First-principles data

formula  space group  method  isotropic shear modulus [GPa]  isotropic Young's modulus [GPa]  isotropic Poisson's ratio  elastic constant C11 [GPa]  elastic constant C12 [GPa]  elastic constant C13 [GPa]
chalcopyrite zinc silicon phosphide  I-42d  PBE0  58.4  145  0.241  148  62.1  68.3